At the HSE06 level, Ti6IrBi [Pm-3] (+1.5% biaxial strain in the (001) plane, other dimensions held) shows a lowest optical phonon at the zone centre (negative if imaginary) of 89.49 cm⁻¹.
According to PBEsol, TiNbAu [P-3m1] has a bulk modulus of 174 GPa.